Simulation summary

ScVO3 [Pnma]; PBEsol+DMFT; calculated band-gap energy: 0.5 eV
Cd4 Hg1 Se1 Te4 [Cm, monoclinic]; r2SCAN meta-GGA; calculated band-gap energy: 0.4 eV
Pb5 S1 Se3 Te1 [I4mm, tetragonal], (100) facet, 4.3 Å film; HSE06 hybrid DFT; calculated band-gap energy: 2.1 eV
Ag2 Nb2 S5 Se1 [Cm, monoclinic]; HSE06 hybrid DFT (remark: doubtful); calculated band-gap energy: 0.3 eV